{"formula": "Ca1 P2 Ru2", "sg": "#139", "xc": "r²SCAN", "bulk modulus B0 [GPa]": 104}
{"formula": "Mg5 Pr1", "sg": "#191", "xc": "revTPSS", "formation energy per atom [eV/atom]": -0.06}
{"formula": "Al2 Hf3 Pd3(0 2 3)", "sg": "#63", "xc": "r²SCAN", "E_vac − EF [eV]": 3.82}
{"formula": "Hf1 O6 Pb2 Zr1(0 1 0)", "sg": "#8", "xc": "r²SCAN", "surface energy σ [J/m^2]": 0.90}
{"formula": "B1 Mo1 Ta1", "sg": "#127", "xc": "r²SCAN", "formation energy per atom [eV/atom]": -0.50}
{"formula": "Fe2 Si2 Th1", "sg": "#139", "xc": "r²SCAN", "modulus of rigidity [GPa]": 77, "Young's modulus E [GPa]": 192}
{"formula": "TiAs", "sg": "P63/mmc", "xc": "r²SCAN+rVV10", "mean atomic volume [Å³ per atom]": 17.1}
{"formula": "As1 Co1 Zr1", "sg": "#62", "xc": "r²SCAN", "modulus of rigidity [GPa]": 95, "Young's modulus E [GPa]": 239}
{"formula": "Cu2 Ge1 K2 Se4", "sg": "#72", "xc": "HSE", "calculated direct band gap [eV]": 1.82, "calculated band-gap energy (incl. SOC) [eV]": 1.73}
{"formula": "Au3 La1", "sg": "#194", "xc": "r²SCAN", "density ρ [g/cc]": 13.36, "cohesive energy Ec [eV/atom]": 4.27, "density of states at the Fermi energy [per eV per atom]": 0.35}
{"formula": "K2NiF4-type Ba2SnO4", "xc": "HSE", "calculated direct band gap [eV]": 4.71, "calculated band-gap energy (incl. SOC) [eV]": 4.36}
{"formula": "Cd1 Cu2 S2 Si1 Te2", "sg": "#42", "xc": "derived from HSE06, and from the study of doping limits (r²SCAN+rVV10, against HSE06's band edges)", "energy difference between the n-type and p-type doping limits [eV]": 0.75}